Computed values

4H-SiC (P63mc) with P on 2.78% of the C sites (1.3×10²¹ cm⁻³), periodic array of neutral dopants, site beside 4 Si (hexagonal), at the undoped r2SCAN lattice, site symmetry 3m, no spin-orbit coupling | r2SCAN (remark: the same calculation in HSE06 missed its lab check; another form is close in energy, and other methods may prefer it) | free-carrier optical mass for light polarised along c (rigid-band host, equal electron concentration) 0.694 m_e | optical mass tensor component normal to c for undoped host bands rigidly filled to the same electron density 0.376 m_e
2H-MoSe2 (space group P63/mmc) with Re replacing 2% of the Mo atoms (3.2×10²⁰ cm⁻³), periodically doped bulk layered solid, neutral dopants, cell held at the pristine r2SCAN+rVV10 size and shape, no spin-orbit interaction | LAK on r2SCAN+rVV10 geometries (remark: the same calculation in HSE06 missed its lab check) | free-carrier optical mass for light polarised along c (rigid-band host, equal electron concentration) 0.577 m_e | optical mass tensor component normal to c for undoped host bands rigidly filled to the same electron density 0.678 m_e
Si3Ge (P-4m2) with Ga on 6.25% of the Ge sites (7.5×10²⁰ cm⁻³), ordered alloy, periodic array of neutral dopants, at the undoped r2SCAN lattice, no spin-orbit coupling | r2SCAN (remark: the same calculation in HSE06 missed its lab check) | optical effective mass along c of the undoped host in the rigid-band approximation at the same hole concentration 0.343 m_e | rigid-band basal-plane (⊥ c) hole optical mass of the dopant-free host at the same carrier concentration 0.344 m_e
2H-MoS2 (space group P63/mmc) with P replacing 2.08% of the S atoms (7.7×10²⁰ cm⁻³), periodically doped bulk layered solid, neutral dopants, cell held at the pristine r2SCAN+rVV10 size and shape, no spin-orbit interaction | TASK on r2SCAN+rVV10 geometries (remark: the same calculation in HSE06 missed its lab check) | optical effective mass along c of the undoped host in the rigid-band approximation at the same hole concentration 1.02 m_e | rigid-band basal-plane (⊥ c) hole optical mass of the dopant-free host at the same carrier concentration 0.748 m_e
heavily Al-doped Si3Ge (P-4m2) with 1.04% substitution on the Si sublattice (3.8×10²⁰ cm⁻³), ordered alloy, periodic array of neutral dopants, site beside 2 Si and 2 Ge, at the undoped r2SCAN lattice, site symmetry mm2, no spin-orbit coupling | LAK on r2SCAN geometries (remark: the same calculation in HSE06 missed its lab check; another form is close in energy, and other methods may prefer it) | optical effective mass along c of the undoped host in the rigid-band approximation at the same hole concentration 0.338 m_e | rigid-band basal-plane (⊥ c) hole optical mass of the dopant-free host at the same carrier concentration 0.341 m_e
2H-WSe2 (space group P63/mmc) doped with 2.0×10²¹ cm⁻³ phosphorus occupying 6.25% of the selenium sites, periodically doped bulk layered solid, neutral dopants, cell held at the pristine r2SCAN+rVV10 size and shape, no spin-orbit interaction | LAK on r2SCAN+rVV10 geometries (remark: the same calculation in HSE06 missed its lab check) | optical effective mass along c of the undoped host in the rigid-band approximation at the same hole concentration 1.44 m_e | rigid-band basal-plane (⊥ c) hole optical mass of the dopant-free host at the same carrier concentration 0.738 m_e
GaN:Be (P6₃mc) with [Be] = 9.2×10²⁰ cm⁻³ (2.08% of Ga sites), neutral dopants arranged periodically, fixed undoped r2SCAN cell, without spin-orbit interaction | TASK on r2SCAN geometries (remark: the same calculation in HSE06 missed its lab check) | optical effective mass along c of the undoped host in the rigid-band approximation at the same hole concentration 1.43 m_e | rigid-band basal-plane (⊥ c) hole optical mass of the dopant-free host at the same carrier concentration 1.40 m_e
Si3Ge (P-4m2) with P on 4.17% of the Si sites (1.5×10²¹ cm⁻³), ordered alloy, periodic array of neutral dopants, site beside 4 Si, at the undoped r2SCAN lattice, site symmetry -42m, no spin-orbit coupling | HSE06 on r2SCAN geometries (remark: this method missed its lab check; another form is close in energy, and other methods may prefer it) | free-carrier optical mass for light polarised along c (rigid-band host, equal electron concentration) 0.470 m_e | optical mass tensor component normal to c for undoped host bands rigidly filled to the same electron density 0.435 m_e
silicon-doped R3m InGaZnO4 with a dopant concentration of 1.4×10²¹ cm⁻³ (11.1% of the indium sites), crystalline, Ga and Zn in distinct layers, ordered neutral dopants, lattice constants fixed at pristine r2SCAN values, SOC neglected | LAK on r2SCAN geometries (remark: the same calculation in HSE06 missed its lab check) | free-carrier optical mass for light polarised along c (rigid-band host, equal electron concentration) 0.518 m_e | optical mass tensor component normal to c for undoped host bands rigidly filled to the same electron density 0.444 m_e
heavily Al-doped Si3Ge (P-4m2) with 6.25% substitution on the Ge sublattice (7.5×10²⁰ cm⁻³), ordered-alloy model without spin-orbit coupling, periodic arrangement of neutral dopant atoms, undoped bulk r2SCAN cell dimensions | HSE06 on r2SCAN geometries (remark: this method missed its lab check) | optical effective mass along c of the undoped host in the rigid-band approximation at the same hole concentration 0.347 m_e | rigid-band basal-plane (⊥ c) hole optical mass of the dopant-free host at the same carrier concentration 0.349 m_e
ZnO:Zr (P63mc, [Zr] = 1.2×10²¹ cm⁻³, 2.78% of Zn sites), neutral dopants arranged periodically, fixed undoped r2SCAN cell, without spin-orbit interaction | TASK on r2SCAN geometries (remark: the same calculation in HSE06 missed its lab check) | free-carrier optical mass for light polarised along c (rigid-band host, equal electron concentration) 0.528 m_e | optical mass tensor component normal to c for undoped host bands rigidly filled to the same electron density 0.550 m_e
germanium-doped R3m InGaZnO4 with a dopant concentration of 1.4×10²¹ cm⁻³ (11.1% of the gallium sites), crystalline, Ga and Zn in distinct layers, ordered neutral dopants, lattice constants fixed at pristine r2SCAN values, SOC neglected | HSE06 on r2SCAN geometries (remark: this method missed its lab check) | free-carrier optical mass for light polarised along c (rigid-band host, equal electron concentration) 0.534 m_e | optical mass tensor component normal to c for undoped host bands rigidly filled to the same electron density 0.424 m_e
2H-MoSe2 (space group P63/mmc) with Re replacing 3.12% of the Mo atoms (5.0×10²⁰ cm⁻³), periodically doped bulk layered solid, neutral dopants, cell held at the pristine r2SCAN+rVV10 size and shape, no spin-orbit interaction | r2SCAN on r2SCAN+rVV10 geometries (remark: the same calculation in HSE06 missed its lab check) | free-carrier optical mass for light polarised along c (rigid-band host, equal electron concentration) 0.609 m_e | optical mass tensor component normal to c for undoped host bands rigidly filled to the same electron density 0.703 m_e